Calculated properties

Task: estimate the PBEsol result for trigonal Ca3EuSn8 (P-3m1, no. 164).
Answer: polycrystalline Poisson's ratio ν (Hill average) 0.308, longitudinal acoustic velocity (polycrystalline average) 3.325 km s⁻¹, polycrystalline transverse sound velocity 1.753 km s⁻¹ and θD^el 189.0 K